an independent-particle absorption spectrum (r²SCAN+U+rVV10) gives CuDyO₃ (space group Pnma, orthorhombic) a theoretical maximum solar cell efficiency for a film 30 nm thick of 23.5 %.